DFT results

Crystal & Space group & System & Theory & Remark & Result \\
\hline
tantalum indium sulfide (Ta$_{3}$In$_{2}$S$_{6}$) & R32, rhombohedral & - & PET-MAD-S 1.6 (machine-learned potential) & - & V/N 21 Å3/atom \\
C15H26O3S & P1 & - & MGGAC & doubtful & direction-averaged hole mass m$_{h}$ (harmonic mean) 4.643 m0 \\
Mo$_{5}$Sn intermetallic & Cmmm, orthorhombic & on the lattice of Ta5Sn & AM05 & - & electronic DOS in a window of about ±0.2 eV centered on the Fermi energy 1.114 states/eV per atom \\
palladium silver selenide (Pd$_{5}$Ag$_{2}$Se) & I4mm, tetragonal & - & optB86b-vdW & - & E$_{form}$ -0.1 eV atom⁻¹ \\